Task: estimate the hybrid DFT (HSE06) result for Ge$_{2}$Si$_{2}$C (R3m, No. 160) ((0001) biaxial strain, ε = -1.2%).
Answer: DOS within ~0.2 eV of E$_{F}$ 0.095 states/eV per atom, energy relative to the unstrained structure 3.114 meV/atom and average in-plane stress (σ$_{xx}$ + σ$_{yy}$)/2 (tensile > 0) -2.553 GPa

Task: estimate the DFT-LDA result for Y$_{2}$Ru$_{3}$Ni (R-3m, No. 166).
Answer: DOS within ~0.2 eV of E$_{F}$ 0.688 states/eV per atom

Q: What does hybrid DFT (HSE06) give for Nb$_{3}$Ru (Fm-3m, No. 225)?
A: The DOS within ~0.2 eV of E$_{F}$ is 0.507 states/eV per atom and the average Fermi velocity is 5.736 10⁵ m/s.

Q: What does DFT (PBEsol) give for Ga$_{3}$AlAsSb$_{3}$ (P3m1, No. 156) (uniaxial strain ∥ [11-20]: -2%)?
A: The DOS within ~0.2 eV of E$_{F}$ is 0.033 states/eV per atom, the energy relative to the unstrained structure is 2.892 meV/atom and the tension-positive uniaxial stress is -1.743 GPa.

Q: What does DFT (PBEsol) give for NaPt$_{3}$B (P6/mmm, No. 191)?
A: The DOS within ~0.2 eV of E$_{F}$ is 0.296 states/eV per atom.

Q: What does hybrid DFT (HSE06) give for Ti$_{3}$Ru (Pm-3n, No. 223)?
A: The DOS within ~0.2 eV of E$_{F}$ is 0.786 states/eV per atom.

Task: estimate the DFT (PBEsol) result for Ge$_{2}$SiC (Pmm2, No. 25) ((001) biaxial strain, ε = +1.5%).
Answer: DOS within ~0.2 eV of E$_{F}$ 0.218 states/eV per atom, average Fermi velocity 9.091 10⁵ m/s, orientationally averaged unscreened plasma frequency 5.674 eV and direction-averaged resistivity scaling figure of merit (ρ$_{0λ}$) 15.10 10⁻¹⁶ Ω m²

Q: What does hybrid DFT (HSE06) give for BaSr$_{2}$InO (P4/mmm, No. 123)?
A: The DOS within ~0.2 eV of E$_{F}$ is 0.716 states/eV per atom, the elastic modulus C$_{11}$ is 46.05 GPa, the elastic modulus C$_{12}$ is 49.39 GPa, the elastic modulus C$_{13}$ is 19.80 GPa, the elastic modulus C$_{33}$ is 65.48 GPa and the elastic modulus C$_{44}$ is 29.81 GPa.